* GeTe<sub>2</sub>O<sub>6</sub> in P2<sub>1</sub>, monoclinic: DFT (PBE) net magnetic moment μ 0.00 μB per atom
* RuTi<sub>2</sub>H<sub>2</sub> in I4/mmm, tetragonal: r2SCAN meta-GGA net magnetic moment μ 0.00 μB per atom
* CsAsF<sub>4</sub> in P-42<sub>1</sub>m, tetragonal: r2SCAN meta-GGA net magnetic moment μ 0.00 μB per atom
* Ba2AuAs in Fm-3m: DFT (PBE) net magnetic moment μ 0.00 μB per atom
* chalcopyrite MgSiAs<sub>2</sub>: HSEsol net magnetic moment μ 0.00 μB per atom
* OsCsF<sub>6</sub> in F-43m, cubic: r2SCAN meta-GGA net magnetic moment μ 0.38 μB per atom
* Bi2O2Te in I4/mmm: r2SCAN meta-GGA net magnetic moment μ 0.00 μB per atom
* K2SO4 in P-3m1: r²SCAN+rVV10 net magnetic moment μ 0.00 μB per atom
* Nb<sub>2</sub>TaLiN<sub>4</sub> in Pnnm, orthorhombic: r2SCAN meta-GGA net magnetic moment μ 0.00 μB per atom
* Rh<sub>6</sub>ScAs<sub>4</sub> in P-6m2, hexagonal: r2SCAN meta-GGA net magnetic moment μ 0.00 μB per atom
* RbSb2O3I in R3m: r2SCAN meta-GGA net magnetic moment μ 0.00 μB per atom
* LuPrSe<sub>3</sub> in Cmcm, orthorhombic: r²SCAN+rVV10 (remark: 4f moments left out) net magnetic moment μ 0.00 μB per atom
* Bi<sub>2</sub>Hg<sub>2</sub>Ba in P-3m1, trigonal: r2SCAN meta-GGA net magnetic moment μ 0.00 μB per atom
* Ba2CuSbO6 in Fm-3m: r2SCAN meta-GGA net magnetic moment μ 0.00 μB per atom
* TeS<sub>2</sub> in C2, monoclinic: r²SCAN+rVV10 net magnetic moment μ 0.00 μB per atom
* Ru<sub>3</sub>CeB<sub>2</sub> in P6/mmm, hexagonal: DFT (PBE) net magnetic moment μ 0.00 μB per atom
* pentlandite-type PdCo<sub>8</sub>S<sub>8</sub>: r2SCAN meta-GGA (remark: the magnetic order is undecided) net magnetic moment μ 0.00 μB per atom
* Y<sub>2</sub>PO<sub>4</sub>F<sub>3</sub> in P2<sub>1</sub>/m, monoclinic: r2SCAN meta-GGA net magnetic moment μ 0.00 μB per atom
* IrRuNaO<sub>6</sub> in P312, trigonal: r2SCAN meta-GGA net magnetic moment μ 0.00 μB per atom
* NaHg2O2I in Cccm: r²SCAN+rVV10 net magnetic moment μ 0.00 μB per atom
* RbCuFeF6 in P1: r²SCAN+rVV10 net magnetic moment μ 0.00 μB per atom
* Ag<sub>9</sub>Ge<sub>2</sub>O<sub>8</sub>I in C2/m, monoclinic: r2SCAN meta-GGA net magnetic moment μ 0.00 μB per atom
* SmZn9 in P6/mmm: r²SCAN+rVV10 (remark: 4f moments left out) net magnetic moment μ 0.00 μB per atom
* Mo<sub>3</sub>NaTe<sub>3</sub> in P6<sub>3</sub>/m, hexagonal: r2SCAN meta-GGA net magnetic moment μ 0.00 μB per atom
* Co<sub>2</sub>SrBaO<sub>6</sub> in P4/mmm, tetragonal: r2SCAN meta-GGA net magnetic moment μ 0.62 μB per atom
* LaKS<sub>2</sub> in R-3m, rhombohedral: DFT (PBE) net magnetic moment μ 0.00 μB per atom
* NiAs-type BiRh: r2SCAN meta-GGA net magnetic moment μ 0.00 μB per atom
* Co<sub>2</sub>Ta<sub>3</sub>Si<sub>3</sub> in Cmcm, orthorhombic: DFT (PBE) net magnetic moment μ 0.00 μB per atom
* BiPt<sub>2</sub>Pd<sub>6</sub>Gd in Amm2, orthorhombic: r2SCAN meta-GGA (remark: the magnetic order is undecided) net magnetic moment μ 0.70 μB per atom
* GaAlO3 in R3c: r2SCAN meta-GGA net magnetic moment μ 0.00 μB per atom
* GaRh<sub>4</sub>Co<sub>2</sub>Ge in R-3m, rhombohedral: r2SCAN meta-GGA net magnetic moment μ 0.65 μB per atom
* AgF₃Mn in No. 221: r²SCAN+U net magnetic moment μ 0.00 μB per atom